First-principles data

Within LAK, tetragonal LaCePt8 intermetallic (P4/mmm, tetragonal) ((1+1) SL) (remark: doubtful) is found to have a n at 589 nm of 3.377.
tetragonal vanadium ruthenium zinc silicide V2Ru4ZnSi (P4/mmm, tetragonal) ((1+1) SL) was studied in PBEsol (remark: doubtful: two programs disagree under PBEsol), where its n at 589 nm equals 5.836 and its extinction coefficient κ (λ = 589 nm) equals 4.459.
cubic NbVCr4 intermetallic (F-43m, cubic) ((1+1) SL) was studied in PBEsol (remark: doubtful: two programs disagree under PBEsol), where its n at 589 nm equals 4.667 and its extinction coefficient κ (λ = 589 nm) equals 5.155.
tetragonal Ti4Mn3Rh intermetallic (P4/mmm, tetragonal) was studied in r²SCAN (remark: doubtful: two programs disagree under PBEsol), where its n at 589 nm equals 4.664 and its extinction coefficient κ (λ = 589 nm) equals 3.266.
Within mTASK, monoclinic ordered GeS0.5Te0.5 (Pm, monoclinic) (remark: doubtful) is found to have a n at 589 nm of 3.827.
cubic Mn2CoAl intermetallic (F-43m, cubic) was studied in PBEsol (remark: doubtful: two programs disagree under PBEsol), where its n at 589 nm equals 5.146 and its extinction coefficient κ (λ = 589 nm) equals 5.226.
tetragonal Zr2Ti2Mn3Rh intermetallic (P4mm, tetragonal) ((2+2) SL) was studied in r²SCAN (remark: doubtful: two programs disagree under PBEsol), where its n at 589 nm equals 2.685 and its extinction coefficient κ (λ = 589 nm) equals 2.936.
Within r²SCAN, tetragonal Fe4Co2SiGe (P-4m2, tetragonal) ((1+1) SL) is found to have a n at 589 nm of 3.263 and a n at 193 nm of 2.173.